cubic titanium orthosilicate (space group F-43m) by AM05 -> electron effective mass m* 3.57 m₀
monoclinic AlBP2 (space group Pm), +0.5% [001] uniaxial strain by DFT-PBE -> electron effective mass m* 0.38 m₀
monoclinic Hf3Zr3N4O6 (space group Cm), +2% [010] uniaxial strain by DFT-r2SCAN -> electron effective mass m* 1.00 m₀
orthorhombic CsNC (space group Amm2) by PBEsol+D3(BJ) -> electron effective mass m* 0.66 m₀